Simulation summary

DFT-PBE run on BST 50/50 (space group Imm2) finished: lattice constant a = 5.678 Å, lattice constant b = 7.918 Å, lattice constant c = 5.712 Å
PBE+D3(BJ) run on BiSbSeTe2 (space group Cm), neutral bismuth self-interstitial, 30-atom supercell finished: largest shift of a host atom = 3.576 Å
DFT-PBE run on Al3AsB2GaP5 (space group Cm) finished: density = 3.111 g/cm³, mean distance to the nearest neighbour = 2.162 Å, lattice constant a = 13.81 Å, lattice constant b = 3.652 Å, lattice constant c = 8.806 Å, β of the conventional cell = 105.0 °
PBE+D3(BJ) run on Janus SSeSn, free-standing 2D crystal, 4L finished: mean distance to the nearest neighbour = 2.639 Å, height between the outermost atoms = 20.89 Å, mean spacing of the layers = 5.939 Å
DFT-PBE run on MnPtS4 (space group P2/m), sheet, 1 layer finished: electron affinity = 5.5 eV
DFT-PBEsol run on tetragonal lead(II) titanate (space group P4mm), neutral titanium-on-lead antisite, 30-atom simulation cell, with respect to the elemental phases finished: formation energy = -1.4 eV
DFT-r2SCAN run on epsilon-molybdic anhydride, free-standing 2D crystal, 3L finished: hole mass (harmonic mean over directions) = 1.161 m_e
DFT (LDA) run on CGe3Si4 (space group P-43m), silicon-site aluminum, 12.5% Al doping finished: density of states within about 0.4 eV of the Fermi level = 0.193 states/eV per atom
DFT-PBEsol run on AuBeSb (space group Cmc21), gold-site magnesium, substituted fraction x = 1/8 finished: density of states within about 0.4 eV of the Fermi level = 0.207 states/eV per atom
DFT-r2SCAN run on aluminium finished: density of states within about 0.4 eV of the Fermi level = 0.375 states/eV per atom, shear modulus (Hill average) = 39.14 GPa, Young's modulus (Hill average) = 102.8 GPa, elastic constant C11 = 134.6 GPa, elastic constant C12 = 70.52 GPa, elastic constant C44 = 44.75 GPa [lab value: shear modulus 26 GPa (bulk), Young's modulus 70 GPa (fcc), C11 107 GPa (fcc, single crystal), C12 61.3 GPa (fcc), C44 28.4 GPa (cubic, single crystal)]
DFT-PBE run on Ge7Sn3 (space group Cm), tin-site antimony (next to 2 Ge and 2 Sn), 16.7% Sb doping finished: density of states within about 0.4 eV of the Fermi level = 0.165 states/eV per atom
DFT-PBE run on CN4Nb5 (space group I4/m), (110) surface, t_film = 19.7 Å finished: density of states within about 0.2 eV of the Fermi level = 0.394 states/eV per atom
DFT-PBEsol run on NiPt (space group R-3m), (10-10) surface, 5.4 Å film finished: work function = 5.2 eV
DFT-PBE run on Ge2STe (space group Cm), neutral tellurium self-interstitial, 36-atom supercell finished: largest shift of a host atom = 0.994 Å
MACE-MPA-0 (machine-learned potential) run on C2GeSi2Sn (space group P3m1), germanium-site gallium, substituted fraction x = 1/9 finished: substitution energy = -0.1 eV
PET-OMAD-S (machine-learned potential) run on calcium magnesium silicide (space group Pnma), (010) surface, t_film = 6.6 Å finished: surface energy = 1.0 J/m2
DFT (LDA) run on In2PAs (space group R3m), (11-20) surface, 8.6 Å film finished: electron affinity = 4.2 eV
DFT-PBEsol run on BiLi2NbO6 (space group R3), niobium-site hafnium, substituted fraction x = 1/4 finished: lattice constant a = 5.359 Å, lattice constant c = 14.29 Å, mean distance from the doped site to its 6 nearest neighbours = 2.085 Å, change in volume per atom = 0.538 %
DFT-PBEsol run on Cs2Rb (space group Fmmm), (010) surface, t_film = 7.5 Å finished: work function = 2.1 eV
DFT (LDA) run on Ge2HfSi2Ti (space group F222), (110) surface, t_film = 8.6 Å finished: density of states within about 0.2 eV of the Fermi level = 0.623 states/eV per atom
PW91 run on AlBP2 (space group C2/m), phosphorus-site germanium (next to 1 B), 12.5% Ge doping finished: density of states within about 0.4 eV of the Fermi level = 0.081 states/eV per atom
PBEsol+D3 run on GaInSe2 (space group P3m1), gallium-site lead (site 2 of 2), substituted fraction x = 1/8 (remark: doubtful: the moment doesn't fit the electron count, so bands are partly filled on this k-mesh) finished: net spin moment of the cell = 0.555 μB, largest spin moment on one atom = 0.055 μB
DFT-r2SCAN run on B2 MnPd (space group Pm-3m), (110) surface, 4.3 Å film (remark: not the ground state) finished: density of states within about 0.2 eV of the Fermi level = 0.340 states/eV per atom, spin polarisation near the Fermi level = -26.39 %, largest spin moment on one atom = 4.243 μB
PET-MAD-S 1.6 (machine-learned potential) run on C6Ta5V (space group C2/m) (remark: without LO-TO splitting) finished: highest zone-center phonon = 684 cm-1